| crystal | space group | case | theory | remark | result |
|---|---|---|---|---|---|
| Sn₃PtBa | I4mm | geometry optimized at the r²SCAN level | r2SCAN + spin-orbit coupling | - | areal ballistic conductance for transport normal to the (001) plane 0.276 ×10¹⁵ S/m²; areal ballistic conductance for transport normal to the (100) plane 0.333 ×10¹⁵ S/m²; areal ballistic conductance for transport normal to the (110) plane 0.319 ×10¹⁵ S/m²; areal ballistic conductance for transport normal to the (101) plane 0.332 ×10¹⁵ S/m²; areal ballistic conductance for transport normal to the (111) plane 0.321 ×10¹⁵ S/m² |
| Hf2Ni3Si4 | Cmce | r2SCAN structure, axes a < c < b | r2SCAN + spin-orbit coupling | - | areal ballistic conductance for transport normal to the (001) plane 0.380 ×10¹⁵ S/m²; areal ballistic conductance for transport normal to the (100) plane 0.448 ×10¹⁵ S/m²; areal ballistic conductance for transport normal to the (010) plane 0.239 ×10¹⁵ S/m²; areal ballistic conductance for transport normal to the (110) plane 0.436 ×10¹⁵ S/m²; areal ballistic conductance for transport normal to the (101) plane 0.426 ×10¹⁵ S/m²; areal ballistic conductance for transport normal to the (011) plane 0.361 ×10¹⁵ S/m² |
| Ni2Si | Pnma | - | HSE06 | not checked against measurements | areal ballistic conductance for transport normal to the (111) plane 0.637 ×10¹⁵ S/m²; mean ballistic G/A, averaged over all planes 0.628 ×10¹⁵ S/m² |
| ScPdZn | Cmcm | r2SCAN structure, axes a < c < b | LAK | - | areal ballistic conductance for transport normal to the (111) plane 0.627 ×10¹⁵ S/m² |
| Ni₃Lu₂Si₅ | Ibam | r2SCAN cell and atomic positions, with b > a > c | LAK | - | areal ballistic conductance for transport normal to the (001) plane 0.364 ×10¹⁵ S/m²; areal ballistic conductance for transport normal to the (100) plane 0.261 ×10¹⁵ S/m²; areal ballistic conductance for transport normal to the (010) plane 0.330 ×10¹⁵ S/m²; areal ballistic conductance for transport normal to the (110) plane 0.295 ×10¹⁵ S/m²; areal ballistic conductance for transport normal to the (101) plane 0.338 ×10¹⁵ S/m²; areal ballistic conductance for transport normal to the (011) plane 0.362 ×10¹⁵ S/m² |
| MoHfGe | Pnma | DFT-r2SCAN optimised structure, b_0 < a_0 < c_0 | LAK | - | areal ballistic conductance for transport normal to the (001) plane 0.333 ×10¹⁵ S/m²; areal ballistic conductance for transport normal to the (100) plane 0.319 ×10¹⁵ S/m²; areal ballistic conductance for transport normal to the (010) plane 0.275 ×10¹⁵ S/m²; areal ballistic conductance for transport normal to the (110) plane 0.290 ×10¹⁵ S/m²; areal ballistic conductance for transport normal to the (101) plane 0.318 ×10¹⁵ S/m²; areal ballistic conductance for transport normal to the (011) plane 0.282 ×10¹⁵ S/m² |
| Ga₂PtLi | Fm3̄m | geometry optimized at the r²SCAN level | LAK | - | areal ballistic conductance for transport normal to the (001) plane 0.734 ×10¹⁵ S/m²; areal ballistic conductance for transport normal to the (110) plane 0.717 ×10¹⁵ S/m²; areal ballistic conductance for transport normal to the (111) plane 0.754 ×10¹⁵ S/m² |
| AlWB MAB phase | - | - | RPBE | not checked against measurements | areal ballistic conductance for transport normal to the (111) plane 0.379 ×10¹⁵ S/m²; mean ballistic G/A, averaged over all planes 0.330 ×10¹⁵ S/m² |
| ZrRuAs | P-62m | r2SCAN structure | r2SCAN + spin-orbit coupling | - | areal ballistic conductance for transport normal to the (0001) plane 0.704 ×10¹⁵ S/m²; areal ballistic conductance for transport normal to the (101̄0) plane 0.257 ×10¹⁵ S/m²; areal ballistic conductance for transport normal to the (112̄0) plane 0.256 ×10¹⁵ S/m²; areal ballistic conductance for transport normal to the (101̄1) plane 0.611 ×10¹⁵ S/m² |
| Pd5Al3 | Pbam | r2SCAN structure, axes c < a < b | HSE06 | - | areal ballistic conductance for transport normal to the (111) plane 0.434 ×10¹⁵ S/m² |
| NiLaSi₂ | Cmcm | r2SCAN cell and atomic positions, with b > a > c | PBEsol | - | areal ballistic conductance for transport normal to the (111) plane 0.546 ×10¹⁵ S/m² |
| V₃PN | Cmcm | - | r²SCAN | not checked against measurements | areal ballistic conductance for transport normal to the (001) plane 0.703 ×10¹⁵ S/m²; areal ballistic conductance for transport normal to the (100) plane 0.717 ×10¹⁵ S/m²; areal ballistic conductance for transport normal to the (010) plane 0.512 ×10¹⁵ S/m²; areal ballistic conductance for transport normal to the (110) plane 0.694 ×10¹⁵ S/m²; areal ballistic conductance for transport normal to the (101) plane 0.724 ×10¹⁵ S/m²; areal ballistic conductance for transport normal to the (011) plane 0.645 ×10¹⁵ S/m² |
| Cu₄Lu₃Ge₄ | Immm | r²SCAN geometry, a < b < c setting | r²SCAN | - | areal ballistic conductance for transport normal to the (001) plane 0.189 ×10¹⁵ S/m²; areal ballistic conductance for transport normal to the (100) plane 0.299 ×10¹⁵ S/m²; areal ballistic conductance for transport normal to the (010) plane 0.227 ×10¹⁵ S/m²; areal ballistic conductance for transport normal to the (110) plane 0.295 ×10¹⁵ S/m²; areal ballistic conductance for transport normal to the (101) plane 0.294 ×10¹⁵ S/m²; areal ballistic conductance for transport normal to the (011) plane 0.231 ×10¹⁵ S/m² |
| CuMg₂ | Fddd | r²SCAN geometry, a < b < c setting | HSE06 | - | areal ballistic conductance for transport normal to the (111) plane 0.567 ×10¹⁵ S/m² |
| CdPt | P4/mmm | geometry optimized at the r²SCAN level | PBEsol | - | areal ballistic conductance for transport normal to the (001) plane 0.777 ×10¹⁵ S/m²; areal ballistic conductance for transport normal to the (100) plane 0.653 ×10¹⁵ S/m²; areal ballistic conductance for transport normal to the (110) plane 0.595 ×10¹⁵ S/m²; areal ballistic conductance for transport normal to the (101) plane 0.668 ×10¹⁵ S/m²; areal ballistic conductance for transport normal to the (111) plane 0.639 ×10¹⁵ S/m² |
| SnRhZr | P6̄2m | geometry optimized at the r²SCAN level | PBEsol | - | areal ballistic conductance for transport normal to the (0001) plane 0.401 ×10¹⁵ S/m²; areal ballistic conductance for transport normal to the (101̄0) plane 0.0734 ×10¹⁵ S/m²; areal ballistic conductance for transport normal to the (112̄0) plane 0.0723 ×10¹⁵ S/m²; areal ballistic conductance for transport normal to the (101̄1) plane 0.348 ×10¹⁵ S/m² |